polar orthorhombic (Pca21) HfO<sub>2</sub> with Y on 6.25% of the cation sites and V on 6.25% of the cation sites, no applied stress, random alloy modelled by one Hf<sub>28</sub>Y<sub>2</sub>V<sub>2</sub>O<sub>64</sub> SQS, single-domain, axis convention: 1 the longest axis, 3 parallel to P on the fluorite-referenced branch / GGA-PBEsol (remark: not checked against measurements) / 31 component of the piezoelectric stress tensor e -1.90 C/m2 / 32 component of the piezoelectric stress tensor e -1.56 C/m2 / 15 component of the piezoelectric stress tensor e 0.15 C/m2 / 24 component of the piezoelectric stress tensor e 0.66 C/m2